First-principles data

Compound  Theory  Remark  E_ex for descent of the step (from the upper edge) [eV]  ESB for descent by exchange (descent transition state relative to terrace transition state) [eV]
lone iridium adatom at an A step on Ir(111) whose edge has indium in every second site  GGA-PBEsol  the same calculation in r2SCAN+rVV10 missed its lab check on barriers; the adatom is metastable, as it's lower once it enters or rearranges the surface; the added element's arrangement is assumed  0.207  -0.408